a-InGaZnO₄ cooled at a rate of 270 × 10¹² K/s, O atom (bonded to 2 In and 2 Ga; 2.65 Å from the defect) at an O vacancy holding two H (charge 0; as two H on metals; the missing O was bonded to 2 In and 2 Ga; nearest metals Ga at 1.8 Å, In at 2.1 Å, Ga at 2.4 Å, In at 2.5 Å and In at 3.6 Å) by r2SCAN meta-GGA (remark: such values missed their lab check; a learned potential made the glass) -> quadrupole coupling C_Q of ¹⁷O 4.46 MHz, field-gradient asymmetry η 0.48
an isolated pair of neutral Sn and Re atoms, lowest electronic state found, the interaction energy over the bare nuclei's repulsion by scalar-relativistic r2SCAN (remark: not checked against measurements) -> screening function (0.4 Å apart) 0.0610, screening function (0.45 Å apart) 0.0475, screening function (0.5 Å apart) 0.0376, screening function (0.6 Å apart) 0.0247, screening function (0.7 Å apart) 0.0165, screening function (0.8 Å apart) 0.0111
wurtzite InN (P63mc), H on N's site, charge +2, no free-carrier scattering, 1e20 defects/cm³ by r2SCAN + T-matrix and Boltzmann transport (remark: this method missed its lab check on dopants that give free carriers; the defect's scattering is probably a little low; rough, as an atom is too loosely held to be harmonic) -> mean phonon-defect scattering rate from the force-constant change alone (0.5 THz) 0.061 ns⁻¹, mean phonon-defect scattering rate from the force-constant change alone (1 THz) 3.3 ns⁻¹, mean phonon-defect scattering rate from the force-constant change alone (1.5 THz) 230 ns⁻¹, mean phonon-defect scattering rate from the force-constant change alone (2 THz) 30 ns⁻¹, mean phonon-defect scattering rate from the force-constant change alone (3 THz) 59 ns⁻¹, mean phonon-defect scattering rate from the force-constant change alone (4 THz) 74 ns⁻¹
the gas-phase reaction Hf(CH3)2Cp2 + SiCl(OSiH3)3 → Hf(CH3)Cp2Cl + Si(CH3)(OSiH3)3, second reactant: a molecular model of a chloride; surface modeled: silica by ωB97M-V//ωB97X-D3(BJ) (remark: not checked against measurements; part of the path wasn't followed, so the barrier may be higher) -> activation enthalpy at 298 K (from separated reactants, singlet path) 106.9 kJ/mol
MgO(100) (clean surface), etch step *MgF + HF(g) → *MgF-F + H (on 1 O) (HF splitting its H-F bond; once the site has reacted with 1 HF), computational cell spanning 1.41 nm² in the surface plane by HSE06-D3(BJ)//r2SCAN+rVV10 -> computed gap of the thin slab with its surface states (before the step) 4.92 eV, highest occupied level of the slab (before the step, relative to vacuum) -6.66 eV, lowest unoccupied level of the slab (before the step, relative to vacuum) -1.74 eV
gaseous Nb(NtBu)H3 by PBE0-D3(BJ) -> dipole moment 0.61 D, HOMO energy -7.90 eV, computed HOMO-LUMO gap 6.01 eV, zero-point energy 383.0 kJ/mol, standard entropy at 298 K 382 J/(mol K), harmonic wavenumber of the strongest infrared band 1762 cm-1
a free-standing (111) film of 5 cation layers cut from cubic (Fm-3m) HfO2, at +3% biaxial strain, bare, held to its symmetry by LDA on r2SCAN+rVV10 geometries (remark: not checked against measurements) -> energy of the equally strained crystal that it was cut from relative to the bulk monoclinic (P21/c) phase without strain 250.2 meV per cation
CaGe₂ (P6₃mc, hexagonal), r2SCAN-optimized geometry by r2SCAN + Boltzmann transport with a constant mean free path (remark: not checked against measurements) -> transverse orbital magnetoresistance Δρ/ρ (averaged over three axes, with field times mean free path at 100 T nm) 2.3 %, transverse orbital magnetoresistance Δρ/ρ (averaged over three axes, with field times mean free path at 1000 T nm) 120 %, longitudinal orbital magnetoresistance Δρ/ρ (averaged over three axes, with field times mean free path at 100 T nm) 0.69 %, longitudinal orbital magnetoresistance Δρ/ρ (averaged over three axes, with field times mean free path at 1000 T nm) 16 %
aqueous cleavage of the Si-O bond of Si(OH)F2-OSiH3 (a cluster model of SiO2) by water (helped by acetic acid), 3 extra explicit H2O, [etchant] = 1 M, associative pathway by r2SCAN-D4/SMD//B3LYP-D4 (remark: this method missed its lab check) -> Gibbs energy of the third intermediate relative to the separated reactants (adduct, 25 °C) 34.9 kJ/mol, Gibbs energy of the product complex relative to the separated reactants (25 °C) 14.9 kJ/mol
unimolecular decomposition of the free CrO₂F cation to F + CrO₂⁺ by ωB97M-V//ωB97X-D3(BJ) (remark: not checked against measurements; the double hybrid and the other functionals disagree; unsure, as CCSD(T) disagrees) -> dissociation energy at 0 K 3.45 eV
reaction SiBr3Cl* → SiBr2Cl* + Br* on Si-terminated ZrSi2(021) (axes c < a < b) by r2SCAN+rVV10//rev-vdW-DF2 (remark: not checked against measurements) -> reaction energy (each species adsorbed separately) -1.97 eV
polar o-HfO₂ co-doped on the cation sublattice with Ga (12.5%) and Nb (12.5%), zero stress, one Hf₂₄Ga₄Nb₄O₆₄ SQS supercell, coherent switching, oxygen moving across the cation planes, Pbcm pathway by r2SCAN+rVV10 (remark: not checked against measurements) -> switching barrier 140.3 meV per formula unit, energy of the reversed state relative to the start, with the dopants left in place 3.3 meV per formula unit, spontaneous polarization (half the charge switched along c) 79.1 μC/cm²
Si-N bond scission by aqueous HCl in Si(NH₂)₂F-NHSiH₃ (a model cluster for Si3N4), 3 more waters included explicitly, 1 mol dm⁻³ etchant with its components already associated, proceeds associatively by r2SCAN-D4/SMD//B3LYP-D4 (remark: this method missed its lab check) -> Gibbs energy of the reactant complex relative to the separated reactants (25 °C) -16.8 kJ/mol, Gibbs energy of the first transition state relative to the separated reactants (Si-O forms, 25 °C) 7.0 kJ/mol, Gibbs energy of the first intermediate relative to the separated reactants (adduct, 25 °C) -31.5 kJ/mol, Gibbs energy of the second transition state relative to the separated reactants (H transfer, 25 °C) -6.1 kJ/mol, Gibbs energy of the second intermediate relative to the separated reactants (adduct, 25 °C) -32.6 kJ/mol, Gibbs energy of the third transition state relative to the separated reactants (H transfer, 25 °C) -31.0 kJ/mol
bare Rh(111), ordered monolayer of the thiol C18H38S (R-SH → RS* + ½ H2, R = octadecyl), 5.36 molecules per nm², 1 per cell by rev-vdW-DF2 (remark: this kind of calculation missed its lab check; such tilts were far too large) -> tilt of the tails from the surface normal 1 degrees
cleavage of the Ge–O bond by aqueous F⁻ in the GeH₂(SiH₃)-OH cluster model of SiGe, 3 extra explicit H2O, [etchant] = 1 M, associative pathway by PBE0-D3(BJ)/SMD//B3LYP-D4 (remark: this method missed its lab check) -> Gibbs energy of the reactant complex relative to the separated reactants (25 °C) 24.8 kJ/mol, Gibbs energy of the first intermediate relative to the separated reactants (adduct, 25 °C) 48.0 kJ/mol, Gibbs energy of the second transition state relative to the separated reactants (H transfer, 25 °C) 67.3 kJ/mol, Gibbs energy of the second intermediate relative to the separated reactants (adduct, 25 °C) 66.3 kJ/mol, Gibbs energy of the product complex relative to the separated reactants (25 °C) 48.5 kJ/mol
NbN (P6̄m2, hexagonal), H trapped at a vacancy of Nb by RPBE on rescaled r2SCAN geometries (remark: not checked against measurements) -> log10 of the vacancies per host atom needed to trap half of the H (100 °C) -10.3, log10 of the vacancies per host atom needed to trap half of the H (400 °C) -6.1, log10 of the vacancies per host atom needed to trap half of the H (800 °C) -4.1
hydrogen interstitial defect in a-In-Ga-O, In/Ga = 1/1, average over samples by HSE06 (relaxed in HSE06) (remark: a learned potential made the glass; not checked against measurements; the RPA puts such levels lower in energy; some of its traps are shallow in r2SCAN, and may ionise in a larger cell) -> transition level below conduction band (+1/-1, between each charge's most stable site) -0.66 eV
polar orthorhombic (Pca21) HfO₂ with Al on 6.25% of the cation sites and compensating vacancies on 1.56% of the O sites, (001) film, +2% biaxial strain, one Hf₃₀Al₂O₆₃ SQS, lowest-barrier unconstrained switching path found, 32 f.u. by HSE06 on r2SCAN+rVV10 geometries (remark: not checked against measurements; the path passes a structure below both polar states; its saddle is one of uniform reversal) -> switching barrier 28.7 meV per formula unit
clean (100) surface of silicon with p(2×2) ordering of buckled dimers, Cl atom (bonded to Si of the surface) of the adsorbed product of the step MoO2Cl2 → MoO2Cl* + Cl*, surface coverage 0.85 nm⁻² by PBEsol ΔSCF on r2SCAN+rVV10 geometries (remark: not checked against measurements; the product may have lower forms; less sure, as electrons probably drifted into a level that the hole pulls down) -> core-level Cl 2p3/2 binding-energy shift (relative to Cl bonded to Mo in gaseous MoO2Cl2) -2.58 eV
gas-phase dissociative ionization e⁻ + ZnCl(iPr-amd) → ZnCl + iPr-amd⁺ (rearranged) + 2 e⁻, iPr-amd: N,N'-diisopropylacetamidinato by B2GP-PLYP-D3(BJ)//ωB97X-D3(BJ) (remark: not checked against measurements) -> thermochemical threshold energy at 0 K 9.33 eV
transition state of the gas-phase reaction Hf(CH3)2Cp2 + B(OH)(OSiH3)2 → Hf(OB(OSiH3)2)(CH3)Cp2 + CH4, singlet path; second reactant: a molecular model of boron's hydroxyl; surface modeled: silica by ωB97X-D3(BJ) -> H-C distance (forming bond) 1.50 Å, H-C Mayer bond order (forming bond) 0.37
HfZrO₄ (P2₁, monoclinic), arsenic atom occupying an oxygen lattice site, ordered alloy, 2a site coordinated by 2 Zr, 1 Hf and 1 O at an average distance of 2.21 Å by r2SCAN with HSE06 band edges (remark: a charge may not be stable; such peaks were too low in GaN; this method missed its lab check on levels) -> emission peak if radiative (hole capture at charge -1) 2.40 eV
(02-21) twin boundary in corundum Al2O3 by r2SCAN meta-GGA (remark: not checked against measurements) -> work of separation to the crystal's plain, relaxed faces 2.89 J/m², work of cleaving the perfect crystal on the boundary's planes 4.65 J/m²
gas-phase reaction CH3CH2SH + SiH(OSiH3)3 → H2 + Si(OSiH3)3(SCH2CH3), second reactant: a molecular model of a hydride; surface modeled: silica by PW6B95-D3(BJ)//ωB97X-D3(BJ) (remark: not checked against measurements) -> activation enthalpy at 298 K (from separated reactants, singlet path) 175.0 kJ/mol